{"formula": "V3GaC(110) surface", "sg": "Cmcm", "case": "d_slab = 11.3 Å", "xc": "HSE06", "calculated band gap [eV]": 0.00}
{"formula": "Cs2ZnSi", "sg": "Cmcm", "case": "Ga substituting for Zn, 1 in 8", "xc": "r2SCAN", "a [Å]": 11.65, "b [Å]": 8.061, "length of lattice vector c [Å]": 6.432, "mean dopant–neighbour distance over the 2 closest atoms [Å]": 2.339, "change in cell volume per atom [%]": -0.915}